{"compound": "amorphous InGaZnO4 generated with a cooling rate of 3 K/ps", "system": "O atom (bonded to 1 In and 2 Ga; 2.08 Å from the defect) at interstitial H (charge -1; as a hydroxyl; nearest metals Ga at 2.4 Å, In at 2.7 Å, Ga at 2.7 Å, In at 2.9 Å and Ga at 3.2 Å)", "method": "DFT-r2SCAN", "remark": "not checked against measurements; a learned potential made the glass; it may ionize in a larger cell; metals trap two of the electrons, and in HSE06 such forms are almost never as stable as charge +1; without the cell's charged background, about 0.2 eV higher per unit of positive charge; with the core hole its sign may differ", "O 1s binding energy shift in the initial-state approximation, relative to the O mean in the pristine film [eV]": 0.48, "initial-state oxygen 1s core-electron binding energy minus that of the same atom without the defect [eV]": 0.03}